DFT results

r²SCAN with HSE06 band edges predicts that an Al dopant on a Sn site in SnZnCu2SeS3 [P1, no. 1] (under the most favorable growth conditions for the defect) has a formation energy for EF in the middle of the band gap of 0.37 eV.
r²SCAN+rVV10 predicts that Ag2HfCl6 [P-31m] has a Hf–Cl nearest-neighbor distance of 2.47 angstrom and an Ag–Cl nearest-neighbor distance of 2.75 angstrom.
r²SCAN with HSE06 band edges gives the O vacancy in delafossite GaCuO2 (under the most favorable growth conditions for the defect) (remark: further charges may be stable) a formation energy for EF in the middle of the band gap of 3.30 eV.
r²SCAN+rVV10 gives the (100) surface plane of NdSBr [P21/c, no. 14] (terminated by Br over Nd) a vertical relaxation of surface bromine (negative towards the centre of the slab) of 0.10 angstrom.